DFT results

Within r2SCAN, FeRu4Ir4 [#139] is found to have a Re(ε) at 633 nm of -25 and an imaginary permittivity ε″ at 633 nm of 46.
Within r2SCAN, La3S5 [P63/mcm] is found to have a Re(ε) at 633 nm of 6.2 and an imaginary permittivity ε″ at 633 nm of 0.37.